PtNiAl<sub>3</sub> in P3m1; PET-OMat-S (machine-learned potential); formation energy -0.79 eV per atom
full-Heusler LiPd<sub>2</sub>Ge; r2SCAN; cell volume per atom 13.7 A^3/atom
RhNi<sub>2</sub>Ag in P3m1; PET-OMat-S (machine-learned potential); cell volume per atom 13.5 A^3/atom
Ru2Rh in C2/c, -2.4% uniaxial strain along [001]; PW91; DOS near E<sub>F</sub> (about ±0.2 eV) 0.878 states/eV per atom
Sc<sub>2</sub>AlN<sub>3</sub> in P-3m1; PBEsol; calculated minimum direct energy gap 1.764 eV
RbKS3 in Cmc21, -3% uniaxial strain along [001]; HSE06@PBE; calculated minimum direct energy gap 2.487 eV
Li<sub>2</sub>HfWO<sub>6</sub> in R3, -3% uniaxial strain along [0001]; PW91 (remark: doubtful); conduction-band effective mass 1.19 mₑ
WAs in P6<sub>3</sub>mc; r2SCAN; cell volume per atom 17.5 A^3/atom
YTaO<sub>4</sub> in Cmmm; PBEsol (remark: doubtful); conduction-band effective mass 0.85 mₑ
Ga<sub>4</sub>Te<sub>3</sub>Se in P-3m1, P-3m1 order with 17% unlike pairs; r²SCAN+D3(BJ); harmonic mean of the directional hole effective masses 0.227 mₑ; energy relative to the P3m1 ordering 0.294 meV per atom
Sn<sub>2</sub>Si<sub>5</sub> in Imma; PBE; crystal density 3.792 g/cm³; mean NN distance 2.445 Å; cell parameter a 3.847 Å; length of lattice vector b 30.89 Å; unit-cell edge length c 5.569 Å; Sn-site bond length averaged over the 4 nearest neighbours 2.881 Å
SbBa<sub>3</sub>N in P6<sub>3</sub>/mmc, on the lattice of LiBa3N; HSE06; calculated minimum direct energy gap 1.157 eV